DFT results

| crystal | system | theory | remark | Arrhenius activation energy of molecular desorption (250 °C) [eV] | log10 of the rate constant of molecular desorption in s⁻¹ (150 °C) | log10 of the rate constant of molecular desorption in s⁻¹ (250 °C) | log10 of the rate constant of molecular desorption in s⁻¹ (350 °C) |
|---|---|---|---|---|---|---|---|
| amorphous SiO2 with 4.1 OH per 100 Å² of surface | RuO4 adsorbed on a full inhibitor layer of butanoic acid (bound by nPrCOOH + OH* → C4H7O2* + H2O; 3.4 per nm²), 1.45 nm² periodic slab model | transition-state theory on HSE06-D3(BJ)//r2SCAN+rVV10 | not checked against measurements; one patch of a glass that a learned potential made; the slab has a lower form; with estimated vibrations | 0.42 | 10.4 | 11.3 | 12.0 |
| a-Si3N4 with an areal density of 4.3 per nm² for NH2 and 4.3 per nm² for NH | bis(ethylcyclopentadienyl)ruthenium adsorbed on a full inhibitor layer of dichlorodimethylsilane (bound by SiMe2Cl2 + H* → SiC2H6Cl* + HCl; 2.6 per nm²), less one molecule per cell,, 1.16 nm² periodic slab model | transition-state theory on ωB97M-V//r2SCAN+rVV10 | not checked against measurements; one patch of a glass that a learned potential made; the slab has a lower form; with estimated vibrations | 0.96 | 6.7 | 9.0 | 10.4 |